Task: estimate the WC result for CoSn intermetallic in Pm-3m.
Answer: magnetic moment 0.29 Bohr magnetons per atom